Calculated properties

When a single Cu adatom on Cu(111) with Ta in a quarter of its top layer is calculated with transition-state theory on RPBE with r2SCAN+rVV10's prefactor (remark: not checked against measurements; the added element's arrangement is assumed; the prefactor is assumed, and may be tenfold off), the exchange rate per path with a surface atom at 25 °C is 5.6e+06 s⁻¹, the exchange rate per path with a surface atom at 100 °C is 8e+07 s⁻¹, the exchange rate per path with a surface atom at 250 °C is 1.7e+09 s⁻¹ and the exchange rate per path with a surface atom at 400 °C is 8.9e+09 s⁻¹.

When a single W adatom on W(110) with Mg in a quarter of its top layer is calculated with transition-state theory on PBEsol with r2SCAN+rVV10's prefactor (remark: not checked against measurements; the added element's arrangement is assumed; the prefactor is assumed, and may be tenfold off), the exchange rate per path with a surface atom at 25 °C is 7.6e-30 s⁻¹, the exchange rate per path with a surface atom at 100 °C is 2e-21 s⁻¹, the exchange rate per path with a surface atom at 250 °C is 8e-12 s⁻¹ and the exchange rate per path with a surface atom at 400 °C is 1.7e-06 s⁻¹.

We ran transition-state theory on r2SCAN+rVV10 on a single Ru adatom on two layers of pseudomorphic Pd on Mo(110) (remark: not checked against measurements; the adatom is metastable, as it's lower once it enters or rearranges the surface; the adatom is partly embedded, or the surface buckles under it; probably depends on the cell's size; the added element's arrangement is assumed; the prefactor is assumed, and may be tenfold off) and found that its exchange rate per path with a surface atom at 25 °C is 4.9 s⁻¹, its exchange rate per path with a surface atom at 100 °C is 1200 s⁻¹, its exchange rate per path with a surface atom at 250 °C is 610000 s⁻¹ and its exchange rate per path with a surface atom at 400 °C is 1.9e+07 s⁻¹.

We ran transition-state theory on PBEsol on a single Cu adatom on Ta(110) with Co in a quarter of its top layer (remark: not checked against measurements; the added element's arrangement is assumed; the prefactor is assumed, and may be tenfold off) and found that its exchange rate per path with a surface atom at 25 °C is 0.29 s⁻¹, its exchange rate per path with a surface atom at 100 °C is 110 s⁻¹, its exchange rate per path with a surface atom at 250 °C is 100000 s⁻¹ and its exchange rate per path with a surface atom at 400 °C is 4.5e+06 s⁻¹.